DFT results

compound  symmetry  system  functional  result
GeTeF6  R-3  at 10 GPa  LDA  average electron effective mass 0.90 mₑ
NpCuPO  P4/nmm  -  rMS-RPBEl  average DOS within approximately ±0.2 eV of the Fermi level 1.341 states/eV per atom; spin polarization P close to the Fermi level 95.45 %; largest single-site spin moment (m_max) 3.244 μ_B
IAtCl2  P-1  at 0.5 GPa  HSE06+D3  cell parameter a 5.449 Å; lattice constant b 5.863 Å; c-axis length 9.413 Å; density 4.695 g cm⁻³; avg. NN distance rNN 2.560 Å; distance from iodine to the closest atom in its first coordination shell 2.431 Å
Pt7In3  C2/m  -  r2SCAN  cell parameter a 14.58 Å; lattice constant b 4.081 Å; c-axis length 5.723 Å; density 17.15 g cm⁻³; avg. NN distance rNN 2.797 Å; conventional unit cell angle β 103.5 °